[r2SCAN] wurtzite polymorph of Al0.67Sc0.33N with P substituting for 4.17 of every 100 anions, σ = 0, Al32Sc16P2N46 SQS (one configuration), lowest path found for P reversal of 48 f.u., no constraint on the path (remark: not checked against measurements): polarization reversal barrier = 58.6 meV per formula unit
[r2SCAN] polar orthorhombic (Pca21) ZrO2 with Ca on 3.12% of the cation sites and W on 3.12% of the cation sites, stress-free, one quasi-random Zr30CaWO64 cell, uniform polarization reversal through the tetragonal structure (remark: not checked against measurements): polarization reversal barrier = 33.0 meV per formula unit, energy offset of the reversed-polarization state from the starting state, without dopant migration = -3.8 meV per formula unit, ½ΔP on switching, c-axis component = 50.2 μC/cm²
[HSE06 on r2SCAN+rVV10 geometries] lithium- and yttrium-codoped wurtzite ZnO, with 4.17% and 4.17% of cation sites occupied, respectively, zero stress, one Zn44Li2Y2O48 SQS supercell, coherent switching path through the planar layered-hexagonal structure (remark: not checked against measurements): polarization reversal barrier = 106.5 meV per formula unit
[LDA] polar orthorhombic (Pca21) ZrO2 with Lu on 6.25% of the cation sites and compensating vacancies on 1.56% of the O sites, film orientation (111), biaxial strain +2%, one Zr30Lu2O63 SQS, switching path: uniform, via Pbcm, oxygen through the cation planes (remark: not checked against measurements): polarization reversal barrier = 154.7 meV per formula unit, energy offset of the reversed-polarization state from the starting state, without dopant migration = -3.5 meV per formula unit, ½ΔP on switching, c-axis component = 69.8 μC/cm²